DFT results

Compound  Space group  Functional  Result
MgZnAl2  I4/mmm  r²SCAN  mean Bader charge (Mg) 1.55 e; mean Bader charge (Zn) -0.78 e; mean Bader charge (Al) -0.38 e
Tl6RuO6  R-3  r²SCAN  field gradient Vzz (Tl) 19.2 ×10²¹ V/m²; field gradient's asymmetry (Tl) 0.61; field gradient Vzz (Ru) 1.09 ×10²¹ V/m²; field gradient's asymmetry (Ru) 0.00; quadrupole coupling size (Ru) 12.1 MHz; highest NQR line (Ru) 3.64 MHz